{"compound": "Hf4N2AsTe", "space_group": "P-6m2, hexagonal", "method": "GGA-PBEsol", "remark": "without LO-TO splitting", "highest optical phonon frequency at Γ [cm⁻¹]": 492}
{"compound": "Nb3Ir", "space_group": "Pm-3n, cubic", "system": "-0.5% biaxial strain in the (001) plane", "method": "GGA-PBEsol", "electronic DOS in a window of about ±0.2 eV centered on the Fermi energy [states/eV per atom]": 0.693, "total energy per atom referenced to zero strain [meV atom⁻¹]": 1.402, "average of the two in-plane principal stresses (tension taken as positive) [GPa]": -2.602}
{"compound": "AgPdO2", "space_group": "Pmmm, orthorhombic", "method": "PET-OMAD-S (machine-learned potential)", "modulus of rigidity (Hill average) [GPa]": 14.10, "Hill-averaged Young's modulus [GPa]": 40.80, "polycrystalline Poisson's ratio ν (Hill average)": 0.447, "speed of sound (longitudinal, polycrystalline) [km s⁻¹]": 4.399, "transverse acoustic velocity v_T in polycrystalline form [km s⁻¹]": 1.360, "elastic Debye temperature θ_D [K]": 194.1}
{"compound": "Rb2MgGeTe4", "space_group": "I-42m, tetragonal", "system": "-0.8% biaxial strain in the (100) plane", "method": "r²SCAN", "atomic volume [Å³/atom]": 35.5}
{"compound": "YAlGe", "space_group": "Cmcm, orthorhombic", "method": "r2SCAN+D3(BJ)", "electronic DOS in a window of about ±0.2 eV centered on the Fermi energy [states/eV per atom]": 0.241}
{"compound": "Zr2Zn3In", "space_group": "Pmm2, orthorhombic", "method": "SG4", "E_f [eV/atom]": -0.32}
{"compound": "Zr2TiPt3GeSi2", "space_group": "Imm2, orthorhombic", "system": "+0.75% shear strain between [010] and [001]", "method": "GGA-PBEsol", "remark": "without LO-TO splitting", "highest optical phonon frequency at Γ [cm⁻¹]": 336}
{"compound": "Ta2Au", "space_group": "P4/nmm, tetragonal", "method": "vdW-DF-cx", "remark": "doubtful: it includes the strain energy of another functional's geometry", "E_f [eV/atom]": -0.13}